Calculated properties

SrNiCu₂ [R3m], neutral interstitial C atom (Cᵢ), 32-site supercell; r2SCAN+rVV10; mean density of states in a window of roughly ±0.4 eV centred on E_F 0.498 states/eV per atom
InGaBi₂ [I-42d]; LDA; computed E_gap 0.0 eV